Calculated properties

HSE06 at r2SCAN's lattice predicts that a defect pair of N substituting for O and Sc substituting for Hf in ferroelectric orthorhombic hafnium oxide (charge state +2, 3-fold coordinated O site, C1 symmetry) has an interatomic distance d_N–O from the defect N, averaged over 2 adjacent O atoms of 1.443 Å.

HSE06-D3(BJ)//r2SCAN+rVV10 with a CCSD(T) cluster correction predicts that the etch step (*O)3Si(OCH3) + HCl(g) → (*O)2SiCl(OCH3) + *OH (HCl breaking the Si-O back bond) on α-cristobalite SiO2(101) with 4.9 OCH3 per nm² (1.63 nm² cell) (remark: r2SCAN+rVV10 missed its lab check on barriers) has an energy barrier from the adsorbed reactants to the transition state of 1.70 eV, a barrier height relative to the separated reactants of 1.39 eV, a reverse activation energy of 0.14 eV and an overall energy barrier (largest rise from any state to a later one) of 1.70 eV.